Calculated properties

Calculations on an O atom (neighbours Zn at 2.02 Å (which has 4 O), In at 2.10 Å (5 O), In at 2.14 Å (4 O), In at 2.21 Å (5 O); 2.66 Å from the defect) at an O vacancy (charge +1; the missing O was bonded to 3 In; nearest metals In at 1.9 Å, In at 2.0 Å, In at 2.2 Å, Zn at 3.1 Å and In at 3.2 Å) in a-InGaZnO₄ with HSE06 on r2SCAN geometries (remark: not checked against measurements; a learned potential made the glass; it may ionize in a larger cell; this form is never the stable one in HSE06) yield an isotropic hyperfine interaction constant of the ¹⁷O nucleus of -89.0 MHz, a ¹⁷O hyperfine tensor eigenvalue closest to zero of -75.0 MHz, an intermediate-magnitude principal value of the ¹⁷O hyperfine tensor of -75.0 MHz and a principal value of A(¹⁷O) with the largest magnitude of -118 MHz.